Computed values

Within DD-PBE0 on HSE06 geometries, Rh on Hf's site in monoclinic HfO2 (P21/c) (charge +2, spin 3/2, about C1 symmetry, nucleus: O with 1 Rh at 1.90 Å and 2 Hf at 2.13 Å, 1.9 Å from the atom with the most spin) (remark: a lower, rearranged state exists) is found to have an isotropic part of the ¹⁷O hyperfine tensor of -4.14 MHz, a ¹⁷O dipolar hyperfine coupling T (A∥ = a_iso + 2T) of -7.83 MHz, an electric quadrupole interaction constant eQV_zz/h of O-17 of -6.31 MHz and a Voronoi spin population of the atom of 0.119 electrons. Within r2SCAN+rVV10, lone cadmium atom on a free-standing one-layer 1T-HfS2 membrane with one missing S atom in the top face (relaxed adsorption geometry, approach from above) is found to have a Bader charge of Cd of 0.16 e, a Hirshfeld-partitioned spin magnetization on Cd of 0.00 Bohr magnetons, a total magnetic moment of 0.0 Bohr magnetons and a minimum Cd–Hf separation of 3.15 Å. Within ωB97X-D3(BJ), an intermediate of the gas-phase reaction CoCp(CO)2 + SiF(OSiH3)3 → CoF(CO)2 + Si(OSiH3)3(cyclo[CHCHCHCHCH]) (singlet, with both the old and the new bonds; second reactant: a molecular model of a fluoride; surface modeled: silica) is found to have a separation of the silicon and carbon atoms between which the reaction forms a bond of 1.92 Å and a MBO of the Si–C bond that forms in the reaction of 0.90. Within ωB97M-V//r2SCAN+rVV10, the ligand transfer F* + SiF3Cl → Cl* + SiF4, which hands Cl to a top Ga atom (originally bonded to 3 F and 2 O) on fluorinated β-Ga2O3(010) with 11.6 F/nm² (1.37 nm² surface cell) (remark: not checked against measurements; the ligand ends on another atom; the surface is metastable, as it has a lower form) is found to have a ΔE (separated reactants → separated products) of -0.92 eV.